DFT results

## NiCo₄Fe₅ (P4/m)
EAM (force field) results
lowest optical phonon at the zone centre (negative if imaginary): 106.9 cm⁻¹

## TaW2Mo (Imm2)
EAM (force field) results
lowest optical phonon at the zone centre (negative if imaginary): 123.5 cm⁻¹

## Ti₂WSiC₄ (P3m1)
DFT (PBEsol) results
lowest optical phonon at the zone centre (negative if imaginary): 88.47 cm⁻¹

## PtIrMg₄Si₂ (P-6m2)
PET-OMat-S (machine-learned potential) results
lowest optical phonon at the zone centre (negative if imaginary): 79.38 cm⁻¹

## NbTa₂ (P-3m1)
PET-MAD-S 1.6 (machine-learned potential) results
lowest optical phonon at the zone centre (negative if imaginary): 79.06 cm⁻¹

## CuFrO₂ (Cmcm)
DFT (PBEsol) results
lowest optical phonon at the zone centre (negative if imaginary): 44.53 cm⁻¹

## Ni₂Fe (I4/mmm)
PET-OMat-S (machine-learned potential) results
lowest optical phonon at the zone centre (negative if imaginary): 174.5 cm⁻¹

## Zn₂Sr₅ (C2/c)
PET-OMat-S (machine-learned potential) results
lowest optical phonon at the zone centre (negative if imaginary): 39.88 cm⁻¹

## Ti3CrRu4 (P4/mmm)
PET-OMat-S (machine-learned potential) results
lowest optical phonon at the zone centre (negative if imaginary): 86.27 cm⁻¹

## NiRu₅ (R32)
PET-OMat-S (machine-learned potential) results
lowest optical phonon at the zone centre (negative if imaginary): 144.6 cm⁻¹

## Mo₆W₅Ta (Immm)
DFT (PBEsol) results
lowest optical phonon at the zone centre (negative if imaginary): 118.2 cm⁻¹

## Al₂AgAu₂La (P-3m1)
PET-OMAD-S (machine-learned potential) results
lowest optical phonon at the zone centre (negative if imaginary): 63.85 cm⁻¹